{"compound": "amorphous SiO2 slab bearing 4.1 OH per square nanometer of surface", "system": "gain peak (mostly the O-H stretch of OH bonded to Hf) in the infrared difference spectrum (after less before, reacting groups only, field normal to the surface, 20 cm-1 line width) of the step O-H* + O-Hf(OH)3* → (O)2Hf(OH)2* + H2O (earlier: HfCl4 binds at O-H and loses Cl as HCl, then H2O replaces the grafted group's Cl with OH, releasing HCl (three times)), cell area 1.5 nm²", "method": "r2SCAN+rVV10", "remark": "not checked against measurements; one small patch, and a learned potential made the glass; the product may have lower forms", "increase in infrared intensity per cell (equivalent single line of the same height) [km/mol]": 170}